PBEsol run on RuPtS₄ (Cmmm, #65) finished: density of states N(E) averaged over approximately E_F ± 0.2 eV = 0.888 states/eV per atom
LDA run on InGeSbTe₄ (I4̄m2, #119), in the GaGeSbTe₄ lattice finished: density of states N(E) averaged over approximately E_F ± 0.2 eV = 0.396 states/eV per atom